Within AM05, molybdenum monoarsenide (Cmcm, no. 63) is found to have a density of states within about 0.4 eV of the Fermi level of 0.690 states/eV per atom.
Ga$_{7}$Pt$_{2}$Sc (I4/mmm, no. 139) (-2.4% biaxial strain in the (110) plane) was studied in GGA-PBEsol, where its density of states within about 0.2 eV of the Fermi level equals 0.289 states/eV per atom and its mean in-plane stress, positive in tension equals -3.356 GPa.
Within PET-MAD-S 1.6 (machine-learned potential), TlAgPtF6 (P312) is found to have an elastic constant C11 of 38.84 GPa, an elastic constant C12 of 39.52 GPa, an elastic constant C13 of 19.36 GPa, an elastic constant C33 of 21.43 GPa and an elastic constant C44 of 8.48 GPa.
BrRhTe (C2/m, no. 12) was studied in PBEsol+DMFT, where its largest lasting moment of a d shell in the paramagnet equals 0.000 μB and its largest instantaneous moment of a d shell equals 1.142 μB.
Within r²SCAN, Co$_{7}$Ni (Fm-3m, no. 225) is found to have a density of states within about 0.2 eV of the Fermi level of 0.826 states/eV per atom, a spin polarisation near the Fermi level of -69.13 %, a shear modulus (Hill average) of 93.10 GPa, a Young's modulus (Hill average) of 243.9 GPa, an elastic constant C11 of 270.4 GPa and an elastic constant C12 of 185.6 GPa.
Within r²SCAN, BGaIn$_{3}$N$_{5}$ (R3m, no. 160) is found to have a hole mass (harmonic mean over directions) of 0.204 m_e.
Within LDA+U, cubic perovskite thallium manganese fluoride is found to have an electron effective mass of 0.45 electron masses.
Within PET-OMat-S (machine-learned potential), H$_{6}$PbZn (R-3m, no. 166) is found to have a formation energy of 0.56 eV per atom.